DFT results

When CsTbTe$_4$ (P4/nbm) is calculated with r2SCAN, the lattice contribution to the thermal conductivity along a at 300 K (Boltzmann transport, r2SCAN functional) is 1.24 W m-1 K-1, the BTE-calculated b-direction phonon thermal conductivity κ$_{ph}$ at 300 K in r2SCAN is 1.24 W m-1 K-1, the c-axis lattice thermal conductivity at 300 K from the Boltzmann transport equation with r2SCAN is 0.46 W m-1 K-1, the MFP below which phonons contribute 50% of κ$_{lat}$ at 300 K (r²SCAN, BTE) is 19.6 nm, the directionally averaged lattice thermal conductivity κ$_l$ at 300 K for a monoisotopic composition (Peierls–Boltzmann equation, r2SCAN) is 0.99 W m-1 K-1 and the τ$_{4ph}$⁻¹/τ$_{tot}$⁻¹ for heat-carrying modes (r2SCAN-BTE, T = 300 K) is 7.2 %.

When K$_2$Cd$_3$GeP$_4$ (Cm) is calculated with r2SCAN (remark: without scattering by electrons; metallic, and in good metals electrons carry most of the heat; the lattice part leaves out scattering by electrons, so may be too high), the lattice contribution to the thermal conductivity along a at 300 K (Boltzmann transport, r2SCAN functional) is 0.51 W m-1 K-1, the BTE-calculated b-direction phonon thermal conductivity κ$_{ph}$ at 300 K in r2SCAN is 1.11 W m-1 K-1, the c-axis lattice thermal conductivity at 300 K from the Boltzmann transport equation with r2SCAN is 0.70 W m-1 K-1, the directionally averaged lattice thermal conductivity κ$_l$ at 300 K for a monoisotopic composition (Peierls–Boltzmann equation, r2SCAN) is 0.76 W m-1 K-1 and the largest principal value of the r2SCAN BTE lattice thermal conductivity tensor at 300 K is 1.11 W m-1 K-1.